Calculated properties

Calculations on AgAs<sub>4</sub>Cu<sub>3</sub>Sr<sub>2</sub> (C222) with r²SCAN yield a density of states within about 0.4 eV of the Fermi level of 0.329 states/eV per atom. Calculations on Cu substituting for Co in NbRuCo4 (F-43m) (1 in 16) with HSE06 (remark: doubtful: the cells may be in different spin or electronic states, so their differences needn't come from the stated change) yield a density of states within about 0.4 eV of the Fermi level of 0.377 states/eV per atom, a spin polarisation near the Fermi level of -49.16 %, a net spin moment of the cell of 33.7 μB and a largest spin moment on one atom of 2.246 μB. With HISS, we obtain for Nb substituting for Ta in TaIr2 (Pnma) (1 in 8) a density of states within about 0.4 eV of the Fermi level of 0.300 states/eV per atom. Calculations on Hf substituting for Nb in NbCoAl (I4mm) (1 in 9) with GGA-PBEsol yield a density of states within about 0.4 eV of the Fermi level of 0.863 states/eV per atom, a spin polarisation near the Fermi level of -0.24 %, a net spin moment of the cell of 0.460 μB and a largest spin moment on one atom of 0.103 μB. Calculations on the V<sub>Fe</sub><sup>×</sup> defect in FeNi<sub>6</sub>Rh (P4/mmm) (32-atom simulation cell) with GGA-PBEsol yield a density of states within about 0.4 eV of the Fermi level of 1.303 states/eV per atom, a spin polarisation near the Fermi level of -49.05 %, a net spin moment of the cell of 28.02 μB and a largest spin moment on one atom of 2.912 μB. Calculations on the Ga<sub>Si</sub> defect (next to 1 Si, 5 Ti and 3 Zr) in Si<sub>4</sub>Ti<sub>3</sub>Zr<sub>2</sub> (P2<sub>1</sub>/c) (on 1 of 16 sublattice sites) with HSE12 yield a density of states within about 0.4 eV of the Fermi level of 0.427 states/eV per atom. With r²SCAN, we obtain for the La<sub>Ta</sub> defect in MoNTa (P4/nmm) (25% La doping) a density of states within about 0.4 eV of the Fermi level of 0.326 states/eV per atom. Calculations on Hf6CN (P-31c) with GGA-PBEsol yield a density of states within about 0.4 eV of the Fermi level of 0.743 states/eV per atom, a shear modulus (Hill average) of 75.24 GPa, a Young's modulus (Hill average) of 194.0 GPa, an elastic constant C11 of 248.6 GPa, an elastic constant C12 of 109.3 GPa and an elastic constant C13 of 97.63 GPa. Calculations on RbSe<sub>8</sub>Ti<sub>5</sub> (C2/m) with r²SCAN yield a density of states within about 0.4 eV of the Fermi level of 0.658 states/eV per atom. With r2SCAN+D3(BJ)-ATM, we obtain for the S<sub>i</sub><sup>×</sup> defect in S<sub>7</sub>Se<sub>3</sub>Sn<sub>4</sub>Ta (P3m1) (45-atom simulation cell) a density of states within about 0.4 eV of the Fermi level of 0.161 states/eV per atom. With r²SCAN, we obtain for the V<sub>Hf</sub><sup>×</sup> defect in Co<sub>9</sub>Hf<sub>2</sub>Zr (C2/m) (36-atom simulation cell) a density of states within about 0.4 eV of the Fermi level of 0.969 states/eV per atom, a spin polarisation near the Fermi level of -49.65 %, a net spin moment of the cell of 35.87 μB and a largest spin moment on one atom of 1.734 μB. Calculations on Ba<sub>2</sub>Ir<sub>3</sub>O<sub>8</sub> (C2/m) with LDA yield a density of states within about 0.4 eV of the Fermi level of 0.466 states/eV per atom.